Simulation summary

Q: What does HSE06 ΔSCF on r²SCAN geometries give for a Zn atom (neighbours O at 1.82, 1.94 and 1.97 Å; nearest metal Ga at 2.67 Å; 1.77 Å from the defect) at an O vacancy (charge +2; the missing O was bonded to 1 Ga and 3 Zn; nearest metals Zn at 1.8 Å, Ga at 2.0 Å, Zn at 2.8 Å, Zn at 2.8 Å and In at 3.5 Å) in amorphous InGaZnO4 of low density (5.24 g/cm³) (remark: not checked against measurements; a learned potential made the glass; includes a lasting rearrangement of the glass; without the cell's charged background, about 0.2 eV higher per unit of positive charge)?
A: The core-level Zn 2p binding-energy shift (relative to its element's mean in the defect-free film) is 0.68 eV.

Task: estimate the DFT (PBEsol) result for Fe randomly substituted for Si in FeSi2 (space group P4/mmm, No. 123) (starting from ferromagnetic order, with defects on 9% of silicon positions, or 6.2 out of 100 sites in the crystal).
Answer: shortest distance from Fe to the nearest Fe 2.34 Å, shortest distance from Fe to the nearest Si 2.24 Å and shortest distance from Si to the nearest Si 2.31 Å